Calculated properties

Mg grain-boundary diffusion in bcc Mo, Σ9 (114)/[1-10] symmetric tilt boundary by RPBE (remark: the same calculation in r2SCAN missed its lab check; may depend on the cell's width) → migration energy of the Mg interstitial or interstitialcy along [1-10] 1.57 eV